Computed values

| Compound | System | Method | Mg–C separation for the bond that undergoes scission in the reaction [Å] | Bond order (Mayer) of the Mg–C bond broken on going from reactants to products | H–Cl separation for the bond that undergoes scission in the reaction [Å] | Bond order (Mayer) of the H–Cl bond broken on going from reactants to products | Mg-Cl internuclear distance for the bond formed in going from reactants to products [Å] | Mayer bond index of the Mg-Cl bond that the reaction creates |
|---|---|---|---|---|---|---|---|---|
| product complex of the gas-phase protolysis MgCp2 + HCl → MgCpCl + CpH | spin multiplicity 1 | ωB97X-D3(BJ) | 2.62 | 0.26 | 2.83 | 0.00 | 2.22 | 0.89 |